monoclinic ZrO2 (P21/c), La on Zr's site next to Y on Zr's site, in its lowest form at each charge | HSE06 (remark: not checked against measurements) | algebraically smallest eigenvalue of P$_{ij}$, the elastic dipole tensor, in the 0 charge state (positive if the crystal expands) 20.6 eV | middle principal value of the elastic dipole tensor P$_{ij}$ at q = 0 (positive = expands the crystal) 26.2 eV | maximum eigenvalue of the elastic dipole tensor P$_{ij}$ for q = 0 (positive = expansive) 33.2 eV
2D In$_2$Te$_3$ monolayer of the α-In$_2$Se$_3$ structure type, in a form that is polar, but stacked as AbBaC, on its own relaxed lattice | r2SCAN+rVV10 (remark: not checked against measurements) | energy relative to the polar phase 10.86 meV per 5-atom cell
breaking of the Ge-Si bond in a cluster model of SiGe, GeH(OH)$_2$-SiH$_3$, by HF with H$_3$O⁺ participation in the aqueous phase, extra explicit H2O: 3, etchant: 1 mol/L, preassociated, mechanism: associative | LC-ωPBE-D3(BJ)/SMD//B3LYP-D4 (remark: this method missed its lab check; the change with temperature is unreliable; ωB97M-V's barriers for Ge and SiGe are far above those from measured etch rates) | log10 of the Eyring rate constant per bond (s⁻¹) at 80 °C and 1 M preassociated etchant -16.1
otherwise H-covered Al$_{0.5}$Ga$_{0.5}$N(0001), reaction CH3* + H* → CH4(g) (recombinative desorption) at two neighbouring top atoms (Ga-CH3 and Ga-H), 3/4 of top-layer atoms capped by H, 1.02 nm² supercell | r2SCAN+rVV10 (remark: one random arrangement of the alloy) | zero-point correction to the activation barrier -0.08 eV | ΔZPE of the reaction to the separated products 0.01 eV
Ti–O bond cleavage in Ti(OH)$_3$-OTi(OH)$_3$ (a cluster model of TiO$_2$) by HF in aqueous solution, with 4 extra explicit water molecules and 1 M etchant, route where the new group first attaches to the metal | r2SCAN-D4/SMD//B3LYP-D4 (remark: this method missed its lab check; includes the metal's uptake of water; the metal may hold too few waters; forms with a further bridge, which can be much lower, were left out) | reactant-complex free energy at 25 °C, referenced to the free reactants -11.4 kJ mol⁻¹ | ΔG‡(TS1) vs. separated reactants (Ti–F formation, 25 °C) 2.2 kJ mol⁻¹ | Gibbs free energy change from the separated reactants to the bond-intact intermediate bearing a new non-water ligand on the metal center at 25 °C -48.6 kJ mol⁻¹ | ΔG(isolated reactants → transition state 2) for cleavage of the Ti–O bond at 25 °C 0.3 kJ mol⁻¹ | ΔG of the product complex vs. separated reactants (25 °C) -5.9 kJ mol⁻¹
amorphous Al$_2$O$_3$ on an amorphous InGaZnO$_4$ substrate, O atom (bonded to 3 In at 2.06 to 2.19 Å and 1 Zn at 2.13 Å; 3.3 Å from the defect's centre; 5.1 Å into the amorphous InGaZnO4 from the interface) at an O vacancy with added N (charge -1; 2.5 Å into the amorphous InGaZnO4 from the interface) in a stack | PBEsol ΔSCF on HSE06 geometries (remark: atoms' shifts narrowly missed their lab check; one small model of the interface; includes a wider rearrangement of the stack) | E$_B$(O 1s, with defect) − E$_B$(O 1s, same atom without defect) 0.05 eV | initial-state term of ΔE$_B$(O 1s) relative to the same atom in the defect-free model -0.02 eV | final-state relaxation contribution to the O 1s BE shift vs. the same atom with no defect 0.07 eV
gaseous Cr(CO)5(CNMe)⁺, doublet, cation of: pentacarbonyl(methyl isocyanide)chromium | ωB97X-D3(BJ) | q$_{Hirshfeld}$(Cr) 0.28 e | lowest sum of C and O Hirshfeld charges within one carbonyl ligand 0.08 e | Hirshfeld charge of the most positive CO ligand 0.11 e | Hirshfeld partial charge on the CH3NC ligand 0.29 e | Hirshfeld spin population on the Cr atom 0.86 | min. Hirshfeld spin pop., single carbonyl ligand 0.01
zinc-blende GaAs (F-43m), Ru on Ga's site, in its lowest form at each charge | DD-r2SCAN | V$_{rel}$ (q = 0) -3.0 Å³ | min. slope of formation energy vs. (001) biaxial tensile strain across orientational variants of the defect, charge 0 -20 meV/% | maximum dE_f/dε over defect orientations for biaxial tensile strain in the (001) plane, charge state 0 34 meV/% | rate of change of the formation energy with uniaxial-stress tensile strain along [110], q = 0, lowest value over orientations -44 meV/% | strain derivative of the defect formation energy for uniaxial stress along [110] (tensile strain positive), charge state 0, maximum over defect orientations 25 meV/%
reduced-density amorphous InGaZnO$_4$ (ρ = 5.24 g cm⁻³), metal with a share of the trapped electrons at an O vacancy (charge 0) | HSE06 ΔSCF on r2SCAN geometries (remark: not checked against measurements; a learned potential made the glass; some sites aren't minima in HSE06; some sites include a lasting rearrangement of the glass) | average Ga 2p chemical shift at 26 gallium sites from the mean gallium binding energy in the defect-free film -0.38 eV | minimum Ga 2p core-level binding-energy shift over 26 Ga sites (relative to the Ga mean in the defect-free film) -0.76 eV | Ga 2p core-level binding energy shift relative to the Ga average in the defect-free film (maximum over 26 sites where the atom is Ga) 0.16 eV | site-to-site variation (1σ) in the Ga 2p core-level shift across the 26 sites where the atom in question is Ga 0.26 eV
amorphous HfO$_2$ (6.7 OH per nm²) after substitution of Cl for OH at 5.0 per nm², recoil ejection of HfCl from the surface, single trajectory, 13.25 eV kick to the whole HfCl group along the outward normal (3 Hf-O and 2 Hf-Cl surface bonds, Hf 2.36 Å below the topmost atom), 1.19 nm² cell at 0 K, fragment taken as the kicked atoms with the ligands they carried, less any lost on the way | r2SCAN molecular dynamics (remark: may be off, as the trajectory didn't conserve energy well; a learned potential made the glass) | upward displacement of the departing fragment at t = 14.8 fs 0.50 angstrom | upward displacement of the departing fragment at t = 32.8 fs 1.04 angstrom | upward displacement of the departing fragment at t = 52.3 fs 1.51 angstrom | upward displacement of the departing fragment at t = 79.23 fs 2.01 angstrom | upward displacement of the departing fragment at t = 115.23 fs 2.51 angstrom | upward displacement of the departing fragment at t = 154.23 fs 3.01 angstrom
θ-Al2O3 (C2/m), Si on Al's site next to interstitial H, charge 0, C1 symmetry, atom: the defect's H, with 1 Si and 1 Al as neighbours | r²SCAN | highest single-atom vibrational wavenumber with all other atoms frozen 2199 cm⁻¹ | second-highest vibrational wavenumber from the single-atom partial Hessian (all other atoms frozen) 1727 cm⁻¹ | ν̃_E (softest axis, all other atoms fixed) 1293 cm⁻¹
Al–O bond cleavage in AlF$_2$(H$_2$O)-OAl(OH)$_2$(H$_2$O) (a cluster model of Al$_2$O$_3$) by H$_3$PO$_4$ in aqueous solution, with 3 extra explicit water molecules and 1 M etchant, route where the new group first attaches to the metal | ωB97M-V/SMD//B3LYP-D4 (remark: this method missed its lab check; the metal has fewer neighbors than in many solids, so may react far more easily than its film; the metal may hold too few waters; ωB97M-V's barriers on metals are below measured ones; forms with a further bridge, which can be much lower, were left out) | in vacuo electronic energy contribution to the free energy of activation at 25 °C 40.1 kJ mol⁻¹ | continuum solvation contribution to the Gibbs energy of activation at 25 °C -9.7 kJ mol⁻¹ | ZPE contribution to ΔG‡ at 25 °C 2.7 kJ mol⁻¹ | thermal enthalpy term ΔH‡_therm of the Gibbs energy of activation at 25 °C -1.5 kJ mol⁻¹ | activation entropy term −TΔS‡ at 25 °C 3.2 kJ mol⁻¹